Crystal	Symmetry	Case	Functional	Remark	Result
tetragonal Hf5Fe2Au	I4/mcm	neutral Hf vacancy (V_Hf) (14-fold site), 32-atom supercell	DFT (PBEsol)	-	density of states within about 0.4 eV of the Fermi level 0.904 states/eV per atom
monoclinic Mo3S2Se4	Cm	nanosheet, 1 layer thick	DFT (r2SCAN)	-	mean electron mass 0.50 electron masses
tetragonal ordered Ge0.25Si0.75	P-4m2	P substitutional on Ge (P_Ge) (site 1 of 2), 1-in-12 replacement	PET-OMat-S (machine-learned potential)	-	substitution energy 0.1 eV
In2PAs	P-6m2	(11-20) surface, 7.7 Å film	PBEsol+D3(BJ)	doubtful	density of states within about 0.2 eV of the Fermi level 0.365 states/eV per atom
rhombohedral MgZn2WO6	R3	neutral W vacancy (V_W), 40-atom supercell	DFT (r2SCAN)	-	mean outward shift of the defect site's first shell of neighbours 0.237 Å; largest shift of a host atom 0.429 Å
tetragonal AgCd2TlS4	I-42m	Cl substitutional on S (Cl_S), 1-in-16 replacement	DFT (PBEsol)	-	substitution energy -0.2 eV
rhombohedral Sc4Ir2Rh (0001) surface	R-3m	film thickness 7.3 Å	hybrid DFT (HSE06)	doubtful: it includes the strain energy of another functional's geometry	surface energy 1.2 J/m²
Ga3AlN2P2	R3m	(11-20) surface, 5.3 Å film	DFT-LDA	-	ionization potential 5.4 eV
CdO	Fm-3m	(001) surface, 7.1 Å film	SOGGA	-	density of states within about 0.2 eV of the Fermi level 0.155 states/eV per atom
tetragonal BaCaLa (100) surface	P4/nmm	film thickness 7.8 Å	DFT (PBEsol)	-	surface energy 0.6 J/m²
tetragonal CrMnAl (100) surface	I4mm	film thickness 5.7 Å	DFT (r2SCAN)	doubtful: the cell's symmetry or starting geometry may have kept it from a lower structure	density of states within about 0.2 eV of the Fermi level 0.559 states/eV per atom; spin polarisation near the Fermi level 19.61 %; largest spin moment on one atom 2.866 μB
1T-SiTe2	P-3m1	Re substitutional on Si (Re_Si), 1-in-9 replacement	hybrid DFT (HSE06)	-	density of states within about 0.4 eV of the Fermi level 0.349 states/eV per atom
trigonal Mg3La3AuIn2	P31m	neutral In vacancy (V_In), 27-atom supercell	DFT (PBEsol)	-	density of states within about 0.4 eV of the Fermi level 0.839 states/eV per atom
tetragonal MgZn2Se3 (100) surface	I-4m2	film thickness 8.1 Å	hybrid DFT (HSE06)	-	surface energy 0.4 J/m²
Sr2MgIr3Sb4	P-4m2	neutral Sr vacancy, 30-atom cell	rev-vdW-DF2	-	density of states within about 0.4 eV of the Fermi level 0.571 states/eV per atom
cubic SrYPb6	Fm-3m	Ga substitutional on Pb (Ga_Pb), 1-in-24 replacement	DFT (PBEsol)	-	substitution energy 0.2 eV
trigonal Zr2TiMo3N6	P312	neutral Mo vacancy (V_Mo) (site 1 of 3), pure-element reservoirs, 36-atom supercell	r2SCAN-L	doubtful: it includes the strain energy of another functional's geometry	defect formation energy 1.2 eV
Fe2Pd8Ag	-	(100) surface slab, thickness ≈ 13 Å, indices referred to the ordered cell, Ni substituted for the outermost Fe	DFT (PBEsol)	-	net moment 0.6 μB per atom
rhombohedral Sb	R-3m	Au substituting for Sb, 1 in 32	DFT (r2SCAN)	-	substitution energy 0.6 eV
CaAu6Ge2	P4/mmm	-	DFT (r2SCAN)	-	lattice constant a 4.458 Å; lattice constant c 8.680 Å
tetragonal Hf4VN4 (110) surface	I4/m	film thickness 14.6 Å	DFT (r2SCAN)	-	surface energy 2.9 J/m²
monoclinic ordered Zr0.5Ti0.5Pt5	C2/m	-	DFT (PBEsol)	-	density of states within about 0.4 eV of the Fermi level 0.777 states/eV per atom; energy of mixing from TiPt5 and ZrPt5 in the Cmmm structure 7.237 meV/atom
monoclinic PtTa2S4Se2	C2/m	-	HSE06+D3(BJ)	-	energy of formation -1.0 eV per atom
tetragonal BeZnSn2As4 (100) surface	I-4	film thickness 14.3 Å	vdW-DF3-opt2	-	electron affinity 4.1 eV